DFT results

Task: estimate the TASK result for SrHgSn (P63mc).
Answer: average DOS within approximately ±0.2 eV of the Fermi level 0.042 states/eV per atom

Task: estimate the PET-OMat-S (machine-learned potential) result for half-Heusler IrNbGe.
Answer: ΔH_f -0.59 eV per atom